DFT results

compound; case; method; remark; result
SiF3N(CH3)2* → N(CH3)2* + SiF3* on the Si-terminated C49-TiSi2(021) surface (a < c < b); -; harmonic transition-state theory on rev-vdW-DF2; "this method missed its lab check on barriers; DFT didn't follow the whole path"; "log10 of the forward rate constant in s⁻¹ (200 °C) 3.6; log10 of the forward rate constant in s⁻¹ (300 °C) 4.8; log10 of the forward rate constant in s⁻¹ (400 °C) 5.6; log10 of the backward rate constant in s⁻¹ (300 °C, per site at unit coverages) -0.6; log10 of the reaction probability per collision from the gas (300 °C) -8.2"
B2(a) → 2 B(a) over Mo(110); -; harmonic transition-state theory on RPBE//rev-vdW-DF2; the saddle has no imaginary mode on a rigid slab; "log10 of the forward rate constant in s⁻¹ (200 °C) 8.2; log10 of the forward rate constant in s⁻¹ (300 °C) 9.1; log10 of the forward rate constant in s⁻¹ (400 °C) 9.7; log10 of the backward rate constant in s⁻¹ (300 °C, per site at unit coverages) 10.9"
reaction Pt(MeCp)* → Pt(cyclo[C(CH2)CHCHCHCH])* + H* on Si-terminated PtSi(011) (axes b < a < c); -; harmonic transition-state theory on r²SCAN+rVV10//rev-vdW-DF2; the same calculation in rev-vdW-DF2 missed its lab check on barriers; "log10 of the forward rate constant in s⁻¹ (200 °C) 7.6; log10 of the forward rate constant in s⁻¹ (300 °C) 8.5; log10 of the forward rate constant in s⁻¹ (400 °C) 9.1; log10 of the backward rate constant in s⁻¹ (300 °C, per site at unit coverages) -1.3"
CCCC* → 2 C2* on Al-terminated RuAl(100); -; harmonic transition-state theory on RPBE//rev-vdW-DF2; -; "log10 of the forward rate constant in s⁻¹ (200 °C) 5.3; log10 of the forward rate constant in s⁻¹ (300 °C) 6.7; log10 of the forward rate constant in s⁻¹ (400 °C) 7.6; log10 of the backward rate constant in s⁻¹ (300 °C, per site at unit coverages) 6.8"
the reaction PhEt* + O* → cyclo[C(CHCH3)CHCHCHCHCH]* + OH* on Ru(0001); PhEt: ethylbenzene; harmonic transition-state theory on optB88-vdW//rev-vdW-DF2; "the same calculation in rev-vdW-DF2 missed its lab check on barriers; a lower path, on which other bonds change too, may exist"; "log10 of the forward rate constant in s⁻¹ (200 °C, per site at unit coverages) -1.1; log10 of the forward rate constant in s⁻¹ (300 °C, per site at unit coverages) 1.3; log10 of the forward rate constant in s⁻¹ (400 °C, per site at unit coverages) 3.0; log10 of the backward rate constant in s⁻¹ (300 °C, per site at unit coverages) 2.8"
CH3CH2CH2* decomposition to CH3CH2CH* + H* over Mo/N-terminated β-Mo2N(001); -; harmonic transition-state theory on rev-vdW-DF2; this method missed its lab check on barriers; "log10 of the forward rate constant in s⁻¹ (200 °C) 8.3; log10 of the forward rate constant in s⁻¹ (300 °C) 9.1; log10 of the forward rate constant in s⁻¹ (400 °C) 9.6; log10 of the backward rate constant in s⁻¹ (300 °C, per site at unit coverages) 5.5"
*SiF3N(CH3)2 → *N(CH3)2 + *SiF3 on the Si-terminated (10-12) facet of NbSi2; -; harmonic transition-state theory on r²SCAN+rVV10//rev-vdW-DF2; "the same calculation in rev-vdW-DF2 missed its lab check on barriers; DFT didn't follow the whole path"; "log10 of the forward rate constant in s⁻¹ (200 °C) 5.8; log10 of the forward rate constant in s⁻¹ (300 °C) 6.8; log10 of the forward rate constant in s⁻¹ (400 °C) 7.5; log10 of the backward rate constant in s⁻¹ (300 °C, per site at unit coverages) 1.1; log10 of the reaction probability per collision from the gas (300 °C) -5.6"
reaction Rh(CH2CHCHCH2)* + O* → Rh(CH2CHCCH2)* + OH* on the Rh(211) surface; -; harmonic transition-state theory on rev-vdW-DF2; this method missed its lab check on barriers; "log10 of the forward rate constant in s⁻¹ (200 °C, per site at unit coverages) -2.9; log10 of the forward rate constant in s⁻¹ (300 °C, per site at unit coverages) -0.2; log10 of the forward rate constant in s⁻¹ (400 °C, per site at unit coverages) 1.8; log10 of the backward rate constant in s⁻¹ (300 °C, per site at unit coverages) 0.0"
reaction Ta(N(CH3)2)4N* → Ta(N(CH3)2)4* + N* on N-terminated ε-TaN(10-11); -; harmonic transition-state theory on RPBE//rev-vdW-DF2; "the saddle has no imaginary mode on a rigid slab; the barrier may be too low, as DFT didn't follow the whole path"; "log10 of the forward rate constant in s⁻¹ (200 °C) 0.1; log10 of the forward rate constant in s⁻¹ (300 °C) 2.3; log10 of the forward rate constant in s⁻¹ (400 °C) 3.9; log10 of the backward rate constant in s⁻¹ (300 °C, per site at unit coverages) 5.6"
CH3N(CH3)CH2CHN(CH3)CH3_ad → CH3N(CH3)CHCHN(CH3)CH3_ad + H_ad on δ-Ni2Si (100) (Ni-terminated, axes b < a < c); -; harmonic transition-state theory on optB88-vdW//rev-vdW-DF2; the same calculation in rev-vdW-DF2 missed its lab check on barriers; "log10 of the forward rate constant in s⁻¹ (200 °C) 4.8; log10 of the forward rate constant in s⁻¹ (300 °C) 6.4; log10 of the forward rate constant in s⁻¹ (400 °C) 7.6; log10 of the backward rate constant in s⁻¹ (300 °C, per site at unit coverages) 6.2"
the reaction SiI2CH2CHCH2* → SiICH2CHCH2* + I* on Si-terminated MnP-type RhSi(011) (axes b < a < c); -; harmonic transition-state theory on r²SCAN+rVV10//rev-vdW-DF2; "the same calculation in rev-vdW-DF2 missed its lab check on barriers; no saddle, as the path falls straight to the products"; "log10 of the forward rate constant in s⁻¹ (200 °C) 11.2; log10 of the forward rate constant in s⁻¹ (300 °C) 11.5; log10 of the forward rate constant in s⁻¹ (400 °C) 11.7; log10 of the backward rate constant in s⁻¹ (300 °C, per site at unit coverages) 8.3"
reaction CH3C* → CH3* + C* on Si-terminated TiSi(210) (axes b < c < a); -; harmonic transition-state theory on rev-vdW-DF2; this method missed its lab check on barriers; "log10 of the forward rate constant in s⁻¹ (200 °C) -8.1; log10 of the forward rate constant in s⁻¹ (300 °C) -4.3; log10 of the forward rate constant in s⁻¹ (400 °C) -1.5"
the reaction Ir(acac)3* → Ir(acac)2* + acac* on Ir(111) precovered with 5.0 O per nm²; 1.61 nm² cell, acac: acetylacetonate; harmonic transition-state theory on optB88-vdW//rev-vdW-DF2; "the same calculation in rev-vdW-DF2 missed its lab check on clean surfaces' barriers; DFT didn't follow the whole path; may be too fast, as any rise to the separated fragments isn't counted"; "log10 of the forward rate constant in s⁻¹ (200 °C) 2.1; log10 of the forward rate constant in s⁻¹ (300 °C) 4.2; log10 of the forward rate constant in s⁻¹ (400 °C) 5.7"
the reaction AlH(CH3)I* → AlHI* + CH3* on Al/Sc-terminated Al3Sc(111); -; harmonic transition-state theory on RPBE//rev-vdW-DF2; -; "log10 of the forward rate constant in s⁻¹ (200 °C) 2.2; log10 of the forward rate constant in s⁻¹ (300 °C) 4.0; log10 of the forward rate constant in s⁻¹ (400 °C) 5.2; log10 of the backward rate constant in s⁻¹ (300 °C, per site at unit coverages) 6.6; log10 of the reaction probability per collision from the gas (300 °C) -4.1"
SiF3_ads → SiF2_ads + F_ads on silicon-terminated tetragonal WSi2(112); -; harmonic transition-state theory on RPBE//rev-vdW-DF2; the saddle has no imaginary mode on a rigid slab; "log10 of the forward rate constant in s⁻¹ (200 °C) 4.9; log10 of the forward rate constant in s⁻¹ (300 °C) 6.1; log10 of the forward rate constant in s⁻¹ (400 °C) 7.0; log10 of the backward rate constant in s⁻¹ (300 °C, per site at unit coverages) 7.4"
decomposition of chemisorbed or physisorbed Ti(NH3)Br to surface-bound Ti(NH2)Br and H on N/Ti-terminated TiN(100); -; harmonic transition-state theory on optB88-vdW//rev-vdW-DF2; the same calculation in rev-vdW-DF2 missed its lab check on barriers; "log10 of the forward rate constant in s⁻¹ (200 °C) 8.4; log10 of the forward rate constant in s⁻¹ (300 °C) 8.9; log10 of the forward rate constant in s⁻¹ (400 °C) 9.3; log10 of the backward rate constant in s⁻¹ (300 °C, per site at unit coverages) 0.5"
reaction Co(tmeda)Cl2* + Si* → Co(tmeda)Cl* + SiCl* on Co/Si-terminated CoSi(100) precovered with 14.1 Si per nm²; 1.56 nm² cell, tmeda: tetramethylethylenediamine; harmonic transition-state theory on rev-vdW-DF2; "this method missed its lab check on clean surfaces' barriers; the surface itself rearranges; an adsorbed state may be short-lived; may be too fast, as any rise to the separated fragments isn't counted"; "log10 of the forward rate constant in s⁻¹ (200 °C, per site at unit coverages) 7.1; log10 of the forward rate constant in s⁻¹ (300 °C, per site at unit coverages) 8.3; log10 of the forward rate constant in s⁻¹ (400 °C, per site at unit coverages) 9.1"
elementary step AlH3F* → AlH2F* + H* on the Al-terminated (110) surface of γ-TiAl; -; harmonic transition-state theory on r²SCAN+rVV10//rev-vdW-DF2; "the same calculation in rev-vdW-DF2 missed its lab check on barriers; a bond is so stretched that an adsorbate may be little more than its pieces; the slab's lower magnetic state isn't used"; "log10 of the forward rate constant in s⁻¹ (200 °C) 10.9; log10 of the forward rate constant in s⁻¹ (300 °C) 11.3; log10 of the forward rate constant in s⁻¹ (400 °C) 11.6; log10 of the backward rate constant in s⁻¹ (300 °C, per site at unit coverages) 9.7"
reaction Co(EtCp)2* → Co(cyclo[C(CHCH3)CHCHCHCH])(EtCp)* + H* on Si-terminated CoSi2(111); -; harmonic transition-state theory on RPBE//rev-vdW-DF2; the barrier may be too low, as DFT didn't follow the whole path; "log10 of the forward rate constant in s⁻¹ (200 °C) -2.3; log10 of the forward rate constant in s⁻¹ (300 °C) 0.3; log10 of the forward rate constant in s⁻¹ (400 °C) 2.2; log10 of the backward rate constant in s⁻¹ (300 °C, per site at unit coverages) 2.6; log10 of the reaction probability per collision from the gas (300 °C) -15.1"
the reaction SiH3Br* → SiH2Br* + H* on Si-terminated tetragonal MoSi2(112); -; harmonic transition-state theory on optB88-vdW//rev-vdW-DF2; the same calculation in rev-vdW-DF2 missed its lab check on barriers; "log10 of the forward rate constant in s⁻¹ (200 °C) 6.4; log10 of the forward rate constant in s⁻¹ (300 °C) 7.3; log10 of the forward rate constant in s⁻¹ (400 °C) 7.9; log10 of the backward rate constant in s⁻¹ (300 °C, per site at unit coverages) -1.6; log10 of the reaction probability per collision from the gas (300 °C) -4.4"
the reaction Co(tmeda)Cl2* + AlI3* → Co(tmeda)Cl* + AlClI3* on Al/Co-terminated CoAl(110); tmeda: tetramethylethylenediamine; harmonic transition-state theory on r²SCAN+rVV10//rev-vdW-DF2; "the same calculation in rev-vdW-DF2 missed its lab check on barriers; the energy of spin polarization is rev-vdW-DF2's; an adsorbate has partly split; may be too high, as its change with spin is borrowed; only an estimate, as no saddle converged; the slab's lower magnetic state isn't used; further bonds break past the saddle"; "log10 of the forward rate constant in s⁻¹ (200 °C, per site at unit coverages) 10.2; log10 of the forward rate constant in s⁻¹ (300 °C, per site at unit coverages) 10.7; log10 of the forward rate constant in s⁻¹ (400 °C, per site at unit coverages) 11.0"
dissociation of adsorbed CH3CCCCH2 into adsorbed CH2CCCCH2 and adsorbed H on the Ru/Si-terminated (110) surface of CsCl-type RuSi; -; harmonic transition-state theory on rev-vdW-DF2; this method missed its lab check on barriers; "log10 of the forward rate constant in s⁻¹ (200 °C) 5.7; log10 of the forward rate constant in s⁻¹ (300 °C) 6.9; log10 of the forward rate constant in s⁻¹ (400 °C) 7.8; log10 of the backward rate constant in s⁻¹ (300 °C, per site at unit coverages) 8.2"
formation of adsorbed 1,3-cyclohexadiene and H* from cyclo[CH2CH2CH2CHCHCH]* on Co(0001); chd: 1,3-cyclohexadiene; harmonic transition-state theory on r²SCAN+rVV10//rev-vdW-DF2; the same calculation in rev-vdW-DF2 missed its lab check on barriers; "log10 of the forward rate constant in s⁻¹ (200 °C) 12.3; log10 of the forward rate constant in s⁻¹ (300 °C) 12.4; log10 of the forward rate constant in s⁻¹ (400 °C) 12.5; log10 of the backward rate constant in s⁻¹ (300 °C, per site at unit coverages) 9.1"
cleavage of hydrogen from surface-bound CHC, with C2 and H both staying adsorbed, on Al3Ti(110) terminated by aluminum; -; harmonic transition-state theory on RPBE//rev-vdW-DF2; -; "log10 of the forward rate constant in s⁻¹ (200 °C) 3.0; log10 of the forward rate constant in s⁻¹ (300 °C) 4.8; log10 of the forward rate constant in s⁻¹ (400 °C) 6.1; log10 of the backward rate constant in s⁻¹ (300 °C, per site at unit coverages) 8.3"
the reaction SiH4* → SiH3* + H* on Ni/Si-terminated NiSi(111) precovered with 1.3 (Cp) per nm²; 1.54 nm² cell; harmonic transition-state theory on rev-vdW-DF2; "this method missed its lab check on clean surfaces' barriers; an adsorbed state may be short-lived; the barrier may be too low, as DFT didn't follow the whole path"; "log10 of the forward rate constant in s⁻¹ (200 °C) 10.3; log10 of the forward rate constant in s⁻¹ (300 °C) 10.3; log10 of the forward rate constant in s⁻¹ (400 °C) 10.3"
decomposition of chemisorbed or physisorbed AlH(CH3)2 to surface-bound Al(CH3)2 and H on Al/Ni-terminated NiAl(110); -; harmonic transition-state theory on rev-vdW-DF2; this method missed its lab check on barriers; "log10 of the forward rate constant in s⁻¹ (200 °C) 12.9; log10 of the forward rate constant in s⁻¹ (300 °C) 13.0; log10 of the forward rate constant in s⁻¹ (400 °C) 13.1; log10 of the backward rate constant in s⁻¹ (300 °C, per site at unit coverages) 11.6; log10 of the reaction probability per collision from the gas (300 °C) 0.0"
reaction between an adsorbed hydrogen atom and adsorbed Ta(CH3CH(CH2)CH3)Br4 yielding surface-bound TaBr4 and CH3CH(CH3)CH3 on the aluminum-terminated Al3Ta(110) surface; -; harmonic transition-state theory on r²SCAN+rVV10//rev-vdW-DF2; the same calculation in rev-vdW-DF2 missed its lab check on barriers; "log10 of the forward rate constant in s⁻¹ (200 °C, per site at unit coverages) 6.0; log10 of the forward rate constant in s⁻¹ (300 °C, per site at unit coverages) 7.4; log10 of the forward rate constant in s⁻¹ (400 °C, per site at unit coverages) 8.3; log10 of the backward rate constant in s⁻¹ (300 °C, per site at unit coverages) -7.5"
the reaction CHNH2* → CNH2* + H* on Si-terminated ZrSi2(021) (axes c < a < b); -; harmonic transition-state theory on rev-vdW-DF2; this method missed its lab check on barriers; "log10 of the forward rate constant in s⁻¹ (200 °C) 4.2; log10 of the forward rate constant in s⁻¹ (300 °C) 5.8; log10 of the forward rate constant in s⁻¹ (400 °C) 6.9; log10 of the backward rate constant in s⁻¹ (300 °C, per site at unit coverages) 7.2"
elementary step Al(CH3)Cl2* + * → Al(CH3)Cl* + Cl* on θ-CuAl2(001) with Al termination; -; harmonic transition-state theory on optB88-vdW//rev-vdW-DF2; the same calculation in rev-vdW-DF2 missed its lab check on barriers; "log10 of the forward rate constant in s⁻¹ (200 °C) 9.8; log10 of the forward rate constant in s⁻¹ (300 °C) 10.4; log10 of the forward rate constant in s⁻¹ (400 °C) 10.8; log10 of the backward rate constant in s⁻¹ (300 °C, per site at unit coverages) 10.4; log10 of the reaction probability per collision from the gas (300 °C) 0.0"
the reaction SiH3CH2CHCH2* → CH2CHCH2* + SiH3* on Si-terminated IrSi(011) (axes b < a < c); -; harmonic transition-state theory on rev-vdW-DF2; "this method missed its lab check on barriers; a pose with a barely broken bond is lower; it probably has a faster way to split"; "log10 of the forward rate constant in s⁻¹ (200 °C) -0.3; log10 of the forward rate constant in s⁻¹ (300 °C) 1.9; log10 of the forward rate constant in s⁻¹ (400 °C) 3.5"
the reaction chd* → cyclo[CH2CHCHCHCHCH]* + H* on W(110); chd: 1,3-cyclohexadiene; harmonic transition-state theory on r²SCAN+rVV10//rev-vdW-DF2; the same calculation in rev-vdW-DF2 missed its lab check on barriers; "log10 of the forward rate constant in s⁻¹ (200 °C) 11.3; log10 of the forward rate constant in s⁻¹ (300 °C) 11.7; log10 of the forward rate constant in s⁻¹ (400 °C) 12.0; log10 of the backward rate constant in s⁻¹ (300 °C, per site at unit coverages) 3.9; log10 of the reaction probability per collision from the gas (300 °C) 0.0"
Rh(CH3CH(CH2)CH3)(CO)2(ad) → Rh(CO)2(ad) + CH3CH(CH2)CH3(ad) on RhAl(110) (Al/Rh termination); -; harmonic transition-state theory on rev-vdW-DF2; this method missed its lab check on barriers; "log10 of the forward rate constant in s⁻¹ (200 °C) 7.9; log10 of the forward rate constant in s⁻¹ (300 °C) 8.8; log10 of the forward rate constant in s⁻¹ (400 °C) 9.4; log10 of the backward rate constant in s⁻¹ (300 °C, per site at unit coverages) 5.6"